When CaMn2Sn2 in I4/mmm is calculated with DFT-PBEsol (remark: not the ground state), the near-Fermi-level density of states (DOS, window half-width ≈ 0.2 eV) is 0.663 states/eV per atom, the spin polarization near the Fermi level is -34.54 % and the largest local magnetic moment (spin contribution) is 2.513 μ_B.
We ran evGW0@r2SCAN on ZnGeP2 in Aem2 and found that its calculated E_gap is 1.0 eV. As measured, ZnGeP2 (chalcopyrite, I-42d) has a band gap of 2.2 eV (298 K).
We ran GW (G0W0 from r2SCAN) on tetragonal FHg in #139 (pressure: 0.5 GPa) and found that its calculated minimum direct band gap is 4.209 eV.
When monoclinic ordered Mo0.75W0.25Se2 in #8 is calculated with GFN1-xTB (tight binding) (remark: doubtful: it relaxed to a cell whose proportions differ from the given one's by over 8%), the relative energy vs. R3m ordering is 0.002 meV per atom.
When monoclinic ordered Hf0.5Zr0.5GeO4 in #12 is calculated with MACE-MPA-0 (machine-learned potential), the formation energy is -2.6 eV atom⁻¹.
When rhombohedral RbSScSe in #160 is calculated with SCAN+rVV10, the mean atomic volume is 26 Å3/atom.
When rhombohedral AgAl2Cu2Ni3 in #160 (with the lattice vectors of Ni3AgCu2Sn2) is calculated with DFT (r2SCAN), the mean nearest-neighbour (NN) spacing is 2.497 Å and the avg. NN distance at the Al site (14 neighbors) is 2.804 Å.
When monoclinic Bi2O7Si2 in #12 is calculated with DFT-PBEsol, the calculated E_gap is 2.3 eV.